DFT results

compound & symmetry & case & method & magnetic moment of the iron atom in the minimum-energy configuration [μ_B] \\
\hline
AlTiN$_{2}$ & I4$_{1}$/amd & migration of the Fe interstitial, ordered alloy & optB86b-vdW on r2SCAN geometries & 0 \\